Calculated properties

We ran transition-state theory on rev-vdW-DF2//r2SCAN+rVV10 (no better than guessing on published processes) on the initial uptake of RuO4 after the inhibitor pivalic acid (100 Pa; a full layer wherever it stays) on bare Cu(111) surface versus a methylated amorphous SiO2 surface used to model SiOCH, with 2.8 Si-CH3 and 1.4 OH per nm² (precursor partial pressure 10 Pa) (remark: this method missed its lab check on sticking probabilities; first steps on ideal surfaces, not a film's selectivity; one patch of a glass that a learned potential made; the slab may have a lower form; this approach missed its lab check on selectivity; uptake on Cu(111) is rough; uptake on SiOCH may be too low) and found that its log10 of the uptake rate ratio of Cu(111) to SiOCH at 150 °C is 13.8, its log10 of the uptake rate ratio of Cu(111) to SiOCH at 250 °C is 11.9 and its log10 of the uptake rate ratio of Cu(111) to SiOCH at 350 °C is 10.6.